First-principles data

crystal; case; functional; remark; net spin on the atom (in its Voronoi cell) [electrons]
monoclinic hafnium dioxide; Li-N pair (Li_i–N_O), charge -1, spin 1/2, on the O site with 4 Hf at a mean 2.20 Å, about C1 symmetry, nucleus: Hf with 7 O at 2.05 to 2.24 Å, 3.41 Å from the atom with the most spin; r²SCAN on HSE06 geometries; this charge is never the stable one; 0.027